Computed values

Q: What does HSE06 give for the (110) surface of Ti3Cu2 (I4/mmm) (8.7 Å film) (remark: doubtful: it includes the strain energy of another functional's geometry)?
A: The surface energy is 1.8 J/m².